First-principles data

Task: estimate the LAK on r2SCAN geometries result for an O atom (bonded to 1 In and 2 Ga; 2.89 Å from the defect) at interstitial H (charge -1; as H on metal; nearest metals In at 1.9 Å, In at 2.0 Å, Ga at 3.2 Å, Ga at 3.3 Å and Ga at 3.4 Å) in glassy InGaZnO4 (remark: such values missed their lab check; a learned potential made the glass; usually not the lowest form at this charge; includes a lasting rearrangement of the glass).
Answer: quadrupole coupling C_Q of ¹⁷O 5.06 MHz

Q: What does detailed balance with unit sticking on optB88-vdW//rev-vdW-DF2 give for the CO2 adsorbate on a Sc/Si-terminated ScSi(010) slab (bulk axes c < a < b) (remark: the same calculation in rev-vdW-DF2 missed its lab check on binding energies; the program warned about an electronic state)?
A: The log10 of the desorption rate constant in s⁻¹ (200 °C) is -9.1, the log10 of the desorption rate constant in s⁻¹ (300 °C) is -4.6 and the log10 of the desorption rate constant in s⁻¹ (400 °C) is -1.5.

Task: estimate the r2SCAN+rVV10//rev-vdW-DF2 result for the reaction Co(iPr-dad)2(g) + 2 SiH4(g) → CoSi2(s) + 4 CH3CHCH2(g) + 4 HCN(g) + 6 H2(g) (iPr-dad: 1,4-diisopropyl-1,4-diazabutadiene) (remark: this method missed its lab check, putting depositions too far uphill).
Answer: electronic reaction energy 7.53 eV, reaction free energy with each gas at 1 bar (200 °C) -1.63 eV, reaction free energy with each gas at 1 bar (300 °C) -3.29 eV and reaction free energy with each gas at 1 bar (400 °C) -4.95 eV

Q: What does HSE06 give for a missing O atom (VO) in monoclinic hafnia (oxygen site having 4 hafnium neighbours, mean distance 2.20 Å, excess of spin-up over spin-down worth 0 μB at charge 0 and 1 μB at charge -1)?
A: The mass-weighted displacement ΔQ between the charge states (0/-1) is 2.27 amu^½ Å and the largest displacement of an atom between the charge states (0/-1) is 0.10 Å.

Task: estimate the r2SCAN+rVV10 result for SiMe3(OEt) adsorbed on bare Cu(111) (0.67 intact molecules per nm²).
Answer: shortest bond from adsorbate O to surface Cu 2.38 Å, largest change in Si-O bond length on adsorption 0.033 Å and largest change in C-O bond length on adsorption 0.020 Å

Q: What does ωB97M-V/SMD//B3LYP-D4 with no outer waters give for aqueous-phase [Ga(NH3)4(H2O)2]3+ (octahedrally coordinated, singlet spin state)?
A: The lowest Wiberg bond order from Ga to ammonia is 0.46, the highest Wiberg bond order from Ga to ammonia is 0.47 and the Wiberg bond order from Ga to water is 0.34.

Task: estimate the rev-vdW-DF2//r2SCAN+rVV10 result for the reaction Si* + F* + C2H6(g) → Si(C2H5)* + HF(g) at a top Si atom (originally bonded to 3 O and 1 F) on α-cristobalite SiO2(101) with 4.9 F per nm² (1.63 nm² cell) (remark: not checked against measurements).
Answer: reaction energy of the ligand's uptake 1.27 eV

Task: estimate the rev-vdW-DF2 result for C2H4(ads) → 2 CH2(ads) on Ru(0001) (remark: not checked against measurements).
Answer: reaction energy (each species adsorbed separately) -0.09 eV

Task: estimate the B2GP-PLYP-D3(BJ)//ωB97X-D3(BJ) result for the gas-phase dissociative electron attachment e⁻ + tBuCOOH → tBu + HOCO⁻ (parent molecule: pivalic acid) (remark: not checked against measurements).
Answer: thermochemical threshold energy at 0 K 2.36 eV

Task: estimate the binary-encounter-Bethe (BEB) theory on Hartree-Fock orbitals with an ωB97M-V threshold result for gaseous ZrCl3(NEtMe) (name: trichloro(ethylmethylamido)zirconium) (remark: not checked against measurements; Hartree-Fock's electronic state may differ from DFT's).
Answer: total electron-impact ionization cross section at 10 eV 0.123 Å², total electron-impact ionization cross section at 12 eV 0.416 Å², total electron-impact ionization cross section at 15 eV 2.29 Å², total electron-impact ionization cross section at 20 eV 7.47 Å², total electron-impact ionization cross section at 30 eV 14.8 Å² and total electron-impact ionization cross section at 50 eV 20.9 Å²

Task: estimate the HISS result for a B-for-Si substitution (BSi) in β-silicon nitride (total magnetization (μB): 1 for q = 0, 0 for q = -1) (remark: such values missed their lab check).
Answer: vertical emission energy if radiative (electron capture at charge 0) 4.17 eV, vertical photoionization energy (electron release from charge -1) 6.33 eV, vertical emission energy if radiative (hole capture at charge -1) 0.30 eV and vertical photoionization energy (hole release from charge 0) 2.46 eV

Task: estimate the rev-vdW-DF2//r2SCAN+rVV10 result for the etch step *AlCl + *Cl → AlCl2(g) (the Al is an adatom, and takes Cl from the terrace) on Al(111) with 3.6 Cl/nm² on the terrace (1.10 nm² slab cell) (remark: not checked against measurements; other bonds change too; the open-shell product is less sure).
Answer: desorption energy of the gaseous product 2.13 eV

Task: estimate the r2SCAN molecular dynamics result for one impact of a neutral 6.8 eV Xe atom on pristine Pt(111) (incidence angle 45° from the surface normal, impact parameters 0.88 and 1.29 Å to two top-layer Pt atoms, slab at 0 K, depth measured from the topmost host atom, positive inward) (remark: one trajectory, not a mean).
Answer: kinetic energy of the slab (at 1.3 fs) 0.00 eV, kinetic energy of the slab (at 24 fs) 0.00 eV, kinetic energy of the slab (at 44.4 fs) 0.00 eV, kinetic energy of the slab (at 64.8 fs) 0.00 eV, kinetic energy of the slab (at 85.8 fs) 0.02 eV and kinetic energy of the slab (at 108.5 fs) 0.24 eV

Task: estimate the rev-vdW-DF2//r2SCAN+rVV10 result for bis(ethylcyclopentadienyl)ruthenium adsorbed on a full inhibitor layer of bis(dimethylamino)dimethylsilane (bound by SiMe2(NMe2)2 + H* → SiC4H12N* + C2H7N; 3.1 per nm²), less one molecule per cell, on amorphous Ta2O5 with 4.7 OH/nm² (in-plane cell area 1.27 nm²) (remark: not checked against measurements; one patch of a glass that a learned potential made; the slab has a lower form).
Answer: molecular adsorption energy (negative if bound) -0.67 eV

Q: What does PBEsol on HSE06 geometries give for an Al-for-Si substitution (AlSi) in zircon-type hafnium silicate (charge 0, spin 1/2, about Cs symmetry, nucleus: Hf with 8 O at 2.09 to 2.35 Å, 2.35 Å from the atom with the most spin) (remark: a lower, rearranged state exists; the isotropic part lacks core polarization)?
A: The isotropic ¹⁷⁷Hf hyperfine coupling a is -7.73 MHz and the axial ¹⁷⁷Hf hyperfine coupling b (A∥ = a + 2b) is -0.35 MHz.

Task: estimate the harmonic transition-state theory on rev-vdW-DF2 result for the dissociation of adsorbed CH3CH2CHCH2 into adsorbed CH3CHCHCH2 and H on Ir(111) (remark: this method missed its lab check on barriers).
Answer: log10 of the forward rate constant in s⁻¹ (200 °C) 9.1, log10 of the forward rate constant in s⁻¹ (300 °C) 9.8, log10 of the forward rate constant in s⁻¹ (400 °C) 10.2, log10 of the backward rate constant in s⁻¹ (300 °C, per site at unit coverages) 4.7 and log10 of the reaction probability per collision from the gas (300 °C) 0.0

Task: estimate the r2SCAN ΔSCF result for N on Si's site next to interstitial C in diamond cubic Si (space group Fd-3m) (charge -1, atom: N with 3 Si at 1.76 to 1.78 Å, part of the defect) (remark: such values missed their lab check; one k-point can split like atoms by about 0.3 eV).
Answer: core-level N 1s binding-energy shift (relative to N on Si's site at charge -1) -0.26 eV, initial-state part of the N 1s shift (relative to N on Si's site at charge -1) -0.50 eV and final-state (screening) part of the N 1s shift (relative to N on Si's site at charge -1) 0.24 eV

Task: estimate the r2SCAN with a full core hole result for an O atom (neighbours Zn at 1.93 Å (which has 5 O), In at 1.99 Å (5 O), In at 2.11 Å (6 O)) in amorphous In-Zn oxide (In:Zn = 1:1) (defect-free, quenched sample 3, 1 eV broadening, energy scale calibrated to ZnO's measured peak) (remark: such values missed their lab check; a learned potential made the glass).
Answer: onset of the O K-edge absorption (where the cross-section reaches 0.25 Mb) 531.39 eV, centroid of the O K-edge absorption (over 528 to 548 eV) 538.45 eV, peak energy of the O K-edge absorption (1st of 4 peaks) 533.8 eV, peak energy of the O K-edge absorption (2nd of 4 peaks) 537.1 eV, peak energy of the O K-edge absorption (3rd of 4 peaks) 541.0 eV and peak energy of the O K-edge absorption (4th of 4 peaks) 546.9 eV

Task: estimate the rev-vdW-DF2 result for an ordered monolayer of the thiol C6HF5S (R-SH → RS* + ½ H2, R = pentafluorophenyl) on clean gold (111) surface (areal density 2.75 nm⁻², 1-molecule supercell) (remark: not checked against measurements; without the metal adatoms that real thiolates bind; without the herringbone reconstruction).
Answer: reaction energy per molecule (from the uncoated surface and the gas, negative if favourable) -0.78 eV and reaction energy per area (from the uncoated surface and the gas, negative if favourable) -2.1 eV/nm²

Q: What does transition-state theory on rev-vdW-DF2//r2SCAN+rVV10 give for the etch step *MoO + *F → MoOF(g) (the Mo is an adatom, and takes F from the terrace) on Mo(110) with 0.9 F per nm² on its terrace (1.12 nm² cell) (remark: not checked against measurements; a higher saddle may lie on the way; the products lie above the transition state)?
A: The log10 of the rate constant of crossing the barrier in s⁻¹ (25 °C) is 8.7, the log10 of the rate constant of crossing the barrier in s⁻¹ (250 °C) is 10.5 and the log10 of the rate constant of crossing the barrier in s⁻¹ (600 °C) is 11.5.